Simulation summary

GaAs/In0.125Al0.875As on GaAs(001) by HSE06 + spin-orbit coupling => CBO (In$_{0.125}$Al$_{0.875}$As − GaAs) 0.135 eV, VBO (GaAs − In$_{0.125}$Al$_{0.875}$As) 0.429 eV, computed band gap E$_{g}$ of GaAs 1.304 eV, computed band gap E$_{g}$ of In$_{0.125}$Al$_{0.875}$As 1.869 eV
Ba$_{0.5}$Ca$_{0.5}$SnO$_{3}$/PbZrO$_{3}$, (001) orientation, at the in-plane lattice constant of Ba$_{0.5}$Ca$_{0.5}$SnO$_{3}$ by a dielectric-dependent hybrid + spin-orbit coupling (remark: this method failed a lab check: barrier for electrons) => CBO (PbZrO$_{3}$ − Ba$_{0.5}$Ca$_{0.5}$SnO$_{3}$) 0.911 eV